[SevenNet-l3i5 (machine-learned potential)] GaSbTe₃ [Immm] (remark: without LO-TO splitting): top optical phonon = 127 cm-1
[PET-OMat-S (machine-learned potential)] MoFeSn [P6₃/mmc], (0001) in-plane biaxial strain of -3%, no out-of-plane cell relaxation: energy relative to the unstrained cell = 35.04 meV/atom, mean in-plane stress, positive in tension = -12.39 GPa
[DFT-PBEsol] Li₃MoF₆ [Fm3̄m], P = 15 GPa: lattice constant a = 7.454 Å, density = 3.701 g/cm³, mean distance to the nearest neighbour = 1.959 Å, mean distance from the Li site to its first shell of neighbours = 2.463 Å
[DFT-PBE] HfGeO₄ [Cmmm], uniaxially strained by +0.75% along [010]: longest distance from Ge to its first shell of neighbours = 1.978 Å, mean transverse strain = -0.044 %
[DFT-PBE] SnSi₃ [P4̄m2], under biaxial strain of -1.5% in the (001) plane (remark: without LO-TO splitting): top optical phonon = 454 cm-1
[PBE+D3(BJ)] Hf₃SSe₅ [P3m1], P = 1 GPa: computed band gap = 0.21 eV
[MACE-MPA-0 (machine-learned potential)] AuCuSn₂ [Pnnm], uniaxially strained by -1% along [010]: volume = 21.6 Å³/atom
[DFT-PBE] Ge₂SeSO₆ [Pm] (remark: doubtful: it includes the strain energy of another functional's geometry): energy of formation = -0.95 eV/atom
[DFT-PBEsol] RuCrCN [P6₃mc], P = 2.5 GPa: volume = 8.9 Å³/atom
[DFT-PBE] Zn₂SSe [P3m1], under biaxial strain of -1% in the (0001) plane: strain normal to the (0001) plane = 0.597 %
[DFT-PBE] WAg [Pm3̄m]: volume = 16.6 Å³/atom
[MACE-MPA-0 (machine-learned potential)] Sn2HfZrO6 [Fm-3m]: volume = 14.4 Å³/atom